Simulation summary

NaSrP (P6̄2m); PBE0@PBE; calculated smallest direct gap 2.624 eV
α-quartz SiO₂ (P3₁21), B_Si center, sublattice concentration 1/9; PBE; lattice constant a 4.986 Å; lattice constant c 5.445 Å; mean distance from the doped site to its 4 nearest neighbours 1.471 Å; change in volume per atom -3.196 %
Sc2GaAlO6 (Cm), N substituting for O (next to 1 Al, 1 Ga and 2 Sc), 1 in 24; r²SCAN+D3(BJ)-ATM; net spin moment of the cell 1 μB; largest spin moment on one atom 0.547 μB
ordered Sn₀.₅Ge₀.₂₅Si₀.₂₅ (Pmm2), As_Sn center (next to 2 Ge and 2 Sn), 25% As-doped, +0.5% (001) epitaxial strain ({001} in tetragonal indexing); revPBE; density of states within about 0.4 eV of the Fermi level 0.333 states/eV per atom
SiGe (R-3m), O substituting for Ge, 1 in 14; HSE06@PBE; calculated widest gap near the Fermi level 0.666 eV; calculated gap between filled and empty levels 0.666 eV [observed: Si0.5Ge0.5 (alloy, amorphous): optical gap = 1.43 eV (film, hydrogenated a-Si,Ge:H, about 50 at.% Ge, magnetron sputtered, Tauc plot)]
Cs₂PdI₆ (I4/mmm); r2SCAN; volume 43 Å³ per atom
Li5Mg (P-62m), (10-10) surface, 18.3 Å film; PBEsol; work function 2.9 eV
HfZrS₃Se, P_S center (site 1 of 3) in a sheet, 16.7% P substitution; r2SCAN; work function 6.4 eV
(100)-oriented ordered CdSe₀.₄Te₀.₆ surface (I4̄m2), thickness t = 4.5 Å; PBEsol; electron affinity 3.7 eV
orthorhombic HgO, neutral V_O center, mercury-rich, 32 atoms/cell; LDA (remark: doubtful: it includes the strain energy of another functional's geometry); formation energy 1.3 eV
HfTiSi4 (F222), neutral Hf vacancy, 36-atom cell, from the pure elements; PBE; formation energy 3.7 eV
AlGa₃B₂P₆ (Pm); PW91; mean electron effective mass 0.49 electron masses
Zn₂PBr (R3m), freestanding sheet, thickness of 4 layers; PBE+D3(BJ); cleavage energy 0.3 J/m²
ordered Si₀.₁₂₅Ge₀.₈₇₅ (P4̄3m), C_Ge center (next to 4 Ge), sublattice concentration 1/56; r2SCAN (remark: doubtful: it includes the strain energy of another functional's geometry); substitution energy 2.2 eV
MgAu2TiGe2 (R3m), Sb substituting for Ge (10-fold site), 1 in 8; LDA (remark: doubtful: it includes the strain energy of another functional's geometry); substitution energy 0.5 eV
MgZn₂Te₃ (Cm); r2SCAN; calculated widest gap near the Fermi level 1.829 eV; calculated gap between filled and empty levels 1.829 eV